First-principles data

compound, functional, remark, work of interfacial separation [J/m2]
MoSi2 (001)/Mg3BN3 (10-10) stack, r²SCAN+rVV10, this method failed a lab check: work of separation, 1.39